melt-quenched amorphous InGaZnO₄ (quench rate 3 K/ps), Ga atom (bonded to 4 O; 3.33 Å from the defect) at interstitial H (charge +1; as a hydroxyl; nearest metals Zn at 2.4 Å, Zn at 2.5 Å, In at 2.6 Å, In at 2.8 Å and Ga at 3.3 Å); HSE06 on r²SCAN geometries (remark: such values missed their lab check; a learned potential made the glass); quadrupole interaction constant C_Q of the ⁷¹Ga nucleus 22.7 MHz